Calculated properties

At the MS-PBEl level, a neutral Sb vacancy (next to 3 Al and 1 Ga) in Ga5Al2As5Sb2 (space group Cm) (42-atom cell) (remark: doubtful: the moment doesn't fit the electron count, so bands are partly filled on this k-mesh) shows a computed energy of the lowest unoccupied state relative to the highest occupied state of 0.000 eV.
At the HSE06 level, a Rh-on-Ir substitution in Y4IrIn intermetallic (space group F-43m, No. 216) (substituted fraction x = 1/4) shows a substitution energy E_sub of 0.01 eV.
According to r2SCAN+SOC, a neutral Pt vacancy (next to 6 La and 1 Ru) in La6RuPt2Pd (space group R3) (30-atom cell) has a DOS within ~0.4 eV of EF of 0.847 states/eV per atom.
According to SOGGA, a Sn-on-As substitution (site 3 of 3) in Al6P2As3Sb (space group P3m1, No. 156) (substituted fraction x = 1/9) has a substitution energy E_sub of 1.95 eV.
At the HSE06 level, the (100) surface of BaSrCa2Sb2O (space group I4mm) (9.6 Å film) shows an ionisation energy of 2.73 eV.
According to HSE06, a neutral vacancy on the Mg sublattice (site 3 of 3) in Mg5Sc3 intermetallic (space group Cmmm, No. 65) (periodic cell with 32 atoms) has a DOS within ~0.4 eV of EF of 0.690 states/eV per atom.
According to r2SCAN+rVV10, the (11-20) face of ScMoO2 (scandium molybdenum oxide) (space group R-3m, No. 166) (slab thickness = 4.5 Å) (remark: doubtful: a missing or small moment may come from starting with too little spin, or none) has a DOS within ~0.2 eV of EF of 0.457 states/eV per atom.
According to r2SCAN+SOC, a Cd-on-Sn substitution in PtPd9Sn2 intermetallic (space group P4/mmm, No. 123) (substituted fraction x = 1/4) has a DOS within ~0.4 eV of EF of 0.854 states/eV per atom.